DFT results

GaAl$_3$BP$_5$ (R3m), biaxially strained by +2% in the (0001) plane
functional: GFN1-xTB (tight binding)
atomic volume: 20.4 Å3/atom